Simulation summary

Y2PS in R-3m | DFT-r2SCAN | mean atomic volume: 22 Å^3/atom
Ba₄IrI₂Br in P2/m | r2SCAN+rVV10 | mean atomic volume: 39 Å^3/atom
Y₆As₂PTe₃ in C2/m | r2SCAN+rVV10 | Fermi-level density of states: 0.35 per eV per atom
AgGaSiO₄ in I4̄ | DFT-r2SCAN | formation energy from the elements: -2.1 eV/atom